r2SCAN+rVV10 gives a 2D form of Ta₂WMoO₁₁ [No. 160] (2-layer slab) a cleavage energy Ecl of 0.56 J/m2.